Computed values

DFT (LDA) predicts that TiMo4N3 (I4/mmm) has a formation energy from the elements of -0.90 eV/atom.

DFT-r2SCAN predicts that hexagonal Ba2TaW3N9 (P63/m, #176) has a formation energy from the elements of -0.87 eV/atom.

DFT-r2SCAN gives monoclinic ScBO3 (P21/c, #14) a formation energy from the elements of -3.25 eV/atom.

r2SCAN+rVV10 gives monoclinic ordered AgInTe0.5S1.5 (C2, #5) a formation energy from the elements of -0.48 eV/atom.

r2SCAN+rVV10 predicts that rhombohedral Sr2ThSi2O8 (R-3m, #166) has a formation energy from the elements of -3.50 eV/atom.

r2SCAN+rVV10 gives rhombohedral ordered Sn0.4Ge0.6Te (R3m, #160) a formation energy from the elements of -0.13 eV/atom.

DFT-r2SCAN gives tetragonal BePdSe2 (P-4m2, #115) a formation energy from the elements of -0.64 eV/atom.

DFT-r2SCAN predicts that orthorhombic RbSnBi (C2221, #20) has a formation energy from the elements of -0.34 eV/atom.